First-principles data

[rev-vdW-DF2] orthorhombic ordered LaGa0.5Al2.5(010) surface (#38), film thickness 9.9 Å: work function = 3.60 eV
[HLE16] triclinic RuAs3(001) surface (#2), film thickness 11.6 Å: work function = 5.81 eV
[r²SCAN+rVV10] La3Au2As4 (C2/m), (110) surface, 7.9 Å film: work function = 3.95 eV
[SCAN+rVV10] rhombohedral Ag4Al3(11-20) surface (#166), film thickness 4.3 Å: work function = 4.41 eV
[HISS] Cu3Au-type Ni3In(311) surface, film thickness 4.4 Å (remark: doubtful): work function = 4.33 eV
[PBEsol] Hf4TiN5 (I4/m), (100) surface, 10.6 Å film: work function = 2.48 eV
[PBEsol] hexagonal Mg3PtPd2Ga3(10-10) surface (#189), film thickness 12.0 Å: work function = 4.06 eV
[PBEsol] trigonal RuRh3Co2(11-20) surface (#156), film thickness 6.6 Å: work function = 4.61 eV
[r²SCAN+rVV10] hexagonal MgScCu2(10-10) surface (#194), film thickness 7.6 Å: work function = 3.85 eV
[LDA+U] SrLaIn, (10-10) film, about 10 Å thick: work function = 3.41 eV
[r²SCAN] SrMgAg5, (100)-cut slab, thickness ≈ 7 Å, Au substituted for the outermost Ag: work function = 4.14 eV
[PBEsol] Y3Sb2S (P-3m1), (10-10) surface, 14.4 Å film: work function = 3.44 eV